{"formula": "initially bare amorphous Al2O3, after adsorbing 5.4 HCl per nm²", "case": "removal of one surface atom as AlCl3(g), 1.11 nm² cell", "xc": "HSE06//r2SCAN+rVV10", "remark": "not checked against measurements; a rebuilt layer, which a real surface needn't reach; an upper bound; one patch of a glass that a learned potential made", "removal energy (at the easiest site found, with any ligands taken from the surface) [eV]": 2.95}
{"formula": "clean p(2×2)-reconstructed Si(100) surface with asymmetric (buckled) dimers after uptake of 6.8 I atoms/nm²", "case": "removal of one surface atom as SiI4(g), 1.18 nm² supercell", "xc": "HSE06//r2SCAN+rVV10", "remark": "not checked against measurements; an upper bound", "removal energy (at the easiest site found, with any ligands taken from the surface) [eV]": 4.93}
{"formula": "Cl adsorbed on clean In0.5Ga0.5As(110), coverage 1.4 nm⁻²", "case": "removal of one surface atom as In(g), 1.46 nm² supercell", "xc": "HSE06//r2SCAN+rVV10", "remark": "not checked against measurements; a rebuilt layer, which a real surface needn't reach; an upper bound; the alloy is an ordered stand-in", "removal energy (at the easiest site found, with any ligands taken from the surface) [eV]": 4.36}
{"formula": "Br adsorbed on clean GaAs(110), coverage 8.9 nm⁻²", "case": "removal of one surface atom as GaBr3(g), 1.35 nm² supercell", "xc": "rev-vdW-DF2//r2SCAN+rVV10", "remark": "not checked against measurements; a rebuilt layer, which a real surface needn't reach; an upper bound", "removal energy (at the easiest site found, with any ligands taken from the surface) [eV]": 0.88}
{"formula": "β-Si3N4(0001) (F: 6.0 nm⁻², NH: 6.0 nm⁻²) plus 5.3 adsorbed HF per nm²", "case": "removal of one surface atom as NH3(g), 1.50 nm² supercell", "xc": "HSE06//r2SCAN+rVV10", "remark": "not checked against measurements; a rebuilt layer, which a real surface needn't reach; an upper bound", "removal energy (at the easiest site found, with any ligands taken from the surface) [eV]": 0.60}
{"formula": "H-capped Ge(110) (H:Ge = 1:1 in the top layer) carrying 0.7 adsorbed O per nm²", "case": "removal of one surface atom as Ge(g), 1.36 nm² supercell", "xc": "RPBE//r2SCAN+rVV10", "remark": "not checked against measurements; an upper bound", "removal energy (at the easiest site found, with any ligands taken from the surface) [eV]": 5.19}
{"formula": "initially bare cubic TaN(100), after adsorbing 15.6 H per nm²", "case": "removal of one surface atom as NH3(g), 0.77 nm² cell", "xc": "r2SCAN+rVV10", "remark": "not checked against measurements; a rebuilt layer, which a real surface needn't reach; an upper bound; r2SCAN+rVV10's magnetism here may be an artefact; the slab may be too thin; the starting surface has a lower form", "removal energy (at the easiest site found, with any ligands taken from the surface) [eV]": 5.61}
{"formula": "GaN(0001) at 3 F per 4 top-layer Ga, in which 1.0 N atoms per nm² have each been replaced by 3 F", "case": "removal of one surface atom as GaF3(g), 1.05 nm² supercell", "xc": "rev-vdW-DF2//r2SCAN+rVV10", "remark": "not checked against measurements; a rebuilt layer, which a real surface needn't reach; an upper bound; the polar slab has an unscreened field", "removal energy (at the easiest site found, with any ligands taken from the surface) [eV]": 4.52}
{"formula": "HF-covered tetragonal SrTiO3(001), SrO-terminated, at 2.5 HF per nm², starting from the bare surface", "case": "removal of one surface atom as H2O(g), 1.21 nm² supercell", "xc": "rev-vdW-DF2//r2SCAN+rVV10", "remark": "not checked against measurements; an upper bound", "removal energy (at the easiest site found, with any ligands taken from the surface) [eV]": 1.71}